Computed values

According to r2SCAN+rVV10, Sc5Te6 [C2/m] has a particle elongation (Gibbs–Wulff construction) of 1.01, an equilibrium morphology flatness of 1.01, a surface area fraction of the dominant form on the equilibrium crystal shape of 61 %, a Wulff-shape surface energy Σγ_hkl A_hkl/ΣA_hkl of 0.527 J m⁻², an E_f of a 5 nm nanoparticle of -1.286 eV atom⁻¹ and a Wulff crystal sphericity of 0.83.
At the DFT-r2SCAN level, Al23B50 [P-1] shows a particle elongation (Gibbs–Wulff construction) of 1.05, an equilibrium morphology flatness of 1.43, a surface area fraction of the dominant form on the equilibrium crystal shape of 13 %, a Wulff-shape surface energy Σγ_hkl A_hkl/ΣA_hkl of 1.937 J m⁻², an E_f of a 5 nm nanoparticle of 0.069 eV atom⁻¹ and a Wulff crystal sphericity of 0.92.
According to DFT-r2SCAN, CaCu5-type Co5Y has a particle elongation (Gibbs–Wulff construction) of 1.183, an equilibrium morphology flatness of 1, a surface area fraction of the dominant form on the equilibrium crystal shape of 21 %, a Wulff-shape surface energy Σγ_hkl A_hkl/ΣA_hkl of 2.03 J m⁻², an E_f of a 5 nm nanoparticle of 0.143 eV atom⁻¹ and a Wulff crystal sphericity of 0.98.
At the r2SCAN+rVV10 level, AuGe2As3 [Cc] shows a particle elongation (Gibbs–Wulff construction) of 1.03, an equilibrium morphology flatness of 1.05, a surface area fraction of the dominant form on the equilibrium crystal shape of 22 %, a Wulff-shape surface energy Σγ_hkl A_hkl/ΣA_hkl of 0.611 J m⁻², an E_f of a 5 nm nanoparticle of 0.136 eV atom⁻¹ and a Wulff crystal sphericity of 0.95.
At the r2SCAN+rVV10 level, Nb2AuSe6 [C2/m] shows a particle elongation (Gibbs–Wulff construction) of 1.28, an equilibrium morphology flatness of 2.63, a surface area fraction of the dominant form on the equilibrium crystal shape of 55 %, a Wulff-shape surface energy Σγ_hkl A_hkl/ΣA_hkl of 0.371 J m⁻², an E_f of a 5 nm nanoparticle of -0.610 eV atom⁻¹ and a Wulff crystal sphericity of 0.74.
According to DFT-r2SCAN, TiSc2N3 [I4/mmm] has a particle elongation (Gibbs–Wulff construction) of 1, an equilibrium morphology flatness of 1.023, a surface area fraction of the dominant form on the equilibrium crystal shape of 66 %, a Wulff-shape surface energy Σγ_hkl A_hkl/ΣA_hkl of 1.31 J m⁻², an E_f of a 5 nm nanoparticle of -1.953 eV atom⁻¹ and a Wulff crystal sphericity of 0.81.
According to DFT-r2SCAN, Zr2Si [I4/mcm] has a particle elongation (Gibbs–Wulff construction) of 1, an equilibrium morphology flatness of 1.06, a Wulff-shape surface energy Σγ_hkl A_hkl/ΣA_hkl of 2.101 J m⁻², an E_f of a 5 nm nanoparticle of -0.509 eV atom⁻¹ and a Wulff crystal sphericity of 0.96.
According to r2SCAN+rVV10, Ta2PdS5 [Cmcm] has a particle elongation (Gibbs–Wulff construction) of 1.33, an equilibrium morphology flatness of 3.52, a surface area fraction of the dominant form on the equilibrium crystal shape of 60 %, a Wulff-shape surface energy Σγ_hkl A_hkl/ΣA_hkl of 0.35 J m⁻², an E_f of a 5 nm nanoparticle of -0.895 eV atom⁻¹ and a Wulff crystal sphericity of 0.68.
At the r2SCAN+rVV10 level, BeAg2GeSe4 [I-4] shows a particle elongation (Gibbs–Wulff construction) of 1.06, an equilibrium morphology flatness of 1, a Wulff-shape surface energy Σγ_hkl A_hkl/ΣA_hkl of 0.53 J m⁻², an E_f of a 5 nm nanoparticle of -0.300 eV atom⁻¹, a Wulff crystal sphericity of 0.93 and an A({001})/A_total from the Wulff construction of 0.0 %.
According to r2SCAN+rVV10, Bi2Ca3O [Cmcm] has a particle elongation (Gibbs–Wulff construction) of 1.08, an equilibrium morphology flatness of 1.13, a surface area fraction of the dominant form on the equilibrium crystal shape of 26 %, a Wulff-shape surface energy Σγ_hkl A_hkl/ΣA_hkl of 0.72 J m⁻², an E_f of a 5 nm nanoparticle of -1.543 eV atom⁻¹ and a Wulff crystal sphericity of 0.94.
At the DFT-r2SCAN level, Hf7ZrO16 [I-4m2] shows a particle elongation (Gibbs–Wulff construction) of 1, an equilibrium morphology flatness of 1.145, a surface area fraction of the dominant form on the equilibrium crystal shape of 72 %, a Wulff-shape surface energy Σγ_hkl A_hkl/ΣA_hkl of 1.42 J m⁻², an E_f of a 5 nm nanoparticle of -3.619 eV atom⁻¹ and a Wulff crystal sphericity of 0.91.
At the r2SCAN+rVV10 level, RhNd2Ge3 [Pmm2] shows a particle elongation (Gibbs–Wulff construction) of 1.02, an equilibrium morphology flatness of 1.072, a surface area fraction of the dominant form on the equilibrium crystal shape of 50 %, a Wulff-shape surface energy Σγ_hkl A_hkl/ΣA_hkl of 1.21 J m⁻², an E_f of a 5 nm nanoparticle of -0.679 eV atom⁻¹ and a Wulff crystal sphericity of 0.93.